Simulation summary

| formula | space group | functional | ΔE relative to P41212 [meV per atom] |
|---|---|---|---|
| SiO2 | I41/amd | r²SCAN | 205.1 |